Calculated properties

reaction Ru(C6H6)* → Ru(cyclo[CCHCHCHCHCH])* + H* on Ru(0001); optB88-vdW//rev-vdW-DF2 (remark: this method puts whole depositions too far uphill); reaction energy at infinite separation of the adsorbed species: 0.00 eV
reaction cyclo[C(CH2CH3)CHCH(O)CHCHCH]* → PhEt* + O* on Mo(111), PhEt: ethylbenzene; rev-vdW-DF2 (remark: not checked against measurements); reaction energy at infinite separation of the adsorbed species: -1.14 eV